Calculated properties

Li2NbAsO6 (space group R-3) (on the lattice of Li2NbSbO6) was studied in HSE06@PBE, where its theoretical band gap equals 3.33 eV. Within PBE0@PBE, tetragonal AlB3N4 (space group P-4m2, tetragonal) (+1.5% biaxial strain in the (110) plane) is found to have a theoretical band gap of 5.10 eV.